Simulation summary

At the transition-state theory on optB88-vdW//r²SCAN+rVV10 (no better than guessing on published processes) level, the initial uptake of Mo(CO)6 after the inhibitor hexafluoroacetylacetone (enol) (100 Pa; a layer with a one-molecule gap in each cell wherever it stays) on Mo(110) (bare) against a-Si3N4 terminated by NH2 at 4.3 per nm² and NH at 4.3 per nm² (precursor at 10 Pa) (remark: r2SCAN+rVV10 missed its lab check on sticking probabilities; first steps on ideal surfaces, not a film's selectivity; one patch of a glass that a learned potential made; the slab has a lower form; this approach missed its lab check on selectivity; uptake on Mo(110) is rough) shows a log10 of the uptake rate on Mo(110) over that on Si3N4 (150 °C) of 11.5, a log10 of the uptake rate on Mo(110) over that on Si3N4 (250 °C) of 9.2 and a log10 of the uptake rate on Mo(110) over that on Si3N4 (350 °C) of 7.4.